Simulation summary

r²SCAN predicts that Sc$_3$CoPd$_2$ (P4/mmm) has an elastic tensor component C$_{11}$ of 170 GPa, an elastic tensor component C$_{12}$ of 85.0 GPa, an elastic tensor component C$_{13}$ of 79.8 GPa, an elastic tensor component C$_{33}$ of 193 GPa, an elastic tensor component C$_{44}$ of 49.9 GPa and an elastic tensor component C$_{66}$ of 51.6 GPa. r2SCAN shifted to the HSE06 gap predicts that ZnMnPa2O8 (C2) has an energy at which direct absorption first reaches 1 per micrometre of 3.22 eV, a theoretical excess of the optical onset over the energy gap of 0.09 eV, an energy at which direct absorption first reaches 10 per micrometre of 3.75 eV, a direct-transition absorption coefficient α(589 nm) of 0.00 per μm and an ideal PCE at 0.5 μm absorber thickness (direct transitions only) of 2.6 %.